[r²SCAN] IrAl3 (P63/mmc, hexagonal), cleavage along the (10-10) plane, Na3As-type structure, cleaved through a shared atomic plane, Al-terminated on both sides: elastic stiffness C′_33 (x′_3 along the plane normal) = 272 GPa